DFT results

According to HSE06 on r²SCAN geometries, an O atom (bonded to 2 In and 1 Ga at 1.83 to 2.13 Å) in amorphous InGaZnO4 of low density (4.75 g/cm³) (defect-free, quenched sample 8) (remark: such values missed their lab check; a learned potential made the glass) has a C_Q(¹⁷O) of 4.59 MHz.